{"formula": "clinopyroxene MgGeO3", "sg": "C2/c", "xc": "r2SCAN", "shear modulus G [GPa]": 74.1, "Young's modulus of elasticity [GPa]": 186}